an O vacancy near the interface of monoclinic HfO2(001) on amorphous SiO2, 0.2 Å into the monoclinic HfO2 from interface 1, at a site bonded to 2 Hf + 1 Si | hybrid DFT (HSE06) (remark: one site in one model; one charge is only metastable; the defect moves or rebonds away from this site; this method missed its lab check; includes rebonding) | optical charge-transition level (+1 → +2) above EV of m-HfO2: 0.34 eV | configuration-coordinate difference ΔQ between the +2 and +1 charge states: 26.1 amu^½ Å